Calculated properties

Crystal & Space group & Case & Functional & Remark & Result \\
\hline
HfSTe & - & 2D slab & SCAN & - & work function 4.64 eV \\
Zn3Cd3S2Se2Te2 & Pm & 1 + 1 superlattice & vdW-DF-cx & - & V/N 26.6 Å³ per atom \\
WSeTe & - & 2D slab, parallel bilayer, Te-on-W stacking & hybrid DFT (HSE06) & doubtful & CBM depth below vacuum 4.49 eV \\
GeBi$_{2}$SeTe$_{3}$ & - & 2D slab, parallel bilayer, Te-on-Bi stacking & rev-vdW-DF2 & - & calculated E$_{gap}$ 0.00 eV \\
Bi$_{2}$Te$_{2}$S & - & 2D slab, bilayer, 0° twist, Te atop Te & DFT (LDA) & - & calculated minimum direct energy gap 0.927 eV \\
Ti$_{2}$TaVMo$_{2}$ & Pmma & superlattice with a 2 + 2 repeat & DFT-PBEsol & - & E$_{form}$ 0.09 eV/atom \\
GeC & P-6m2 & - & LAK & - & m$_{e}$* 0.42 m₀ \\
ordered Ta$_{1.5}$Nb$_{1.5}$Sb & R-3 & superlattice with a 2 + 2 repeat & PET-OMat-S (machine-learned potential) & - & E$_{form}$ -0.17 eV/atom \\
MgGeAs2 & I-42d & - & PBE+D3(BJ) & - & E$_{form}$ -0.21 eV/atom \\
CrPCl & - & 2D slab & hybrid DFT (HSE06) & doubtful & E$_{vac}$ − E$_{VBM}$ 7.08 eV \\
SnZnSe$_{2}$ & - & 2D slab, 180°-twisted bilayer, Se-on-Se stacking & PBE+D3 & - & adhesion energy between the two layers 0.200 J/m^2 \\
InGaAlAs$_{2}$Sb & Pmn2$_{1}$ & superlattice with a 2 + 2 repeat & DFT-PBE & - & E$_{form}$ -0.24 eV/atom \\